Calculations on a surface O atom (bonded to 3 Hf, and to Mo of the adsorbate; 1.2 Å below the adsorbate-free surface's top heavy atom) beside the adsorbed product of the step O-MoF5* + H2O → O-MoF4(OH)* + HF (earlier: MoF6 binds at O-H and loses F as HF) on hydroxylated m-HfO2(-111) with terminal and bridging OH coverages of 2.3 and 2.3 nm⁻² (coverage 0.76 per nm²) with r2SCAN ΔSCF on r2SCAN+rVV10 geometries (remark: its lab check passed, but had no case like this; the product may have lower forms) yield an O 1s core-electron binding energy (CEBE) from the adsorbate-free substrate's vacuum level on a scale anchored to one measured line of 536.00 eV, a ΔEB(O 1s) relative to the substrate line of 0.79 eV, an initial-state contribution to the O 1s core-level shift relative to the substrate peak of 0.80 eV and a final-state term of ΔEB(O 1s) relative to the substrate peak of -0.01 eV.

With PBEsol ΔSCF on r2SCAN+rVV10 geometries, we obtain for an O atom (in C13H17HfO4; bonded to C and O; one of 2 alike) of the adsorbed product of the step O-Hf(MeCp)2(OMe)* + O3 → O-Hf(MeCp)(OMe)(MeCpO3)* (earlier: Hf(MeCp)2Me(OMe) binds at O-H and loses Me as CH4) on (101) face of alpha-cristobalite SiO2 carrying 4.9 hydroxyls per square nanometre as single silanols (coverage 0.61 per nm²) (remark: its lab check passed, but had no case like this; the product may have lower forms; less sure, as electrons probably drifted into a level that the hole pulls down) an O 1s core-electron binding energy (CEBE) from the adsorbate-free substrate's vacuum level on a scale anchored to one measured line of 539.01 eV and a ΔEB(O 1s) relative to the substrate line of 1.07 eV.

With PBEsol ΔSCF on r2SCAN+rVV10 geometries, we obtain for a surface O atom (bonded to H and Al, and to B of the adsorbate; 0.2 Å below the adsorbate-free surface's top heavy atom) beside intact adsorbed BF3 on a-Al2O3 with OH coverage of 7.2 nm⁻² (coverage 0.90 per nm²) (remark: its lab check passed, but had no case like this; one small patch, and a learned potential made the glass; the surface is metastable, as it has a lower form; a bond of the surface opens) an O 1s core-electron binding energy (CEBE) from the adsorbate-free substrate's vacuum level on a scale anchored to one measured line of 538.95 eV and a ΔEB(O 1s) relative to the substrate line of 2.90 eV.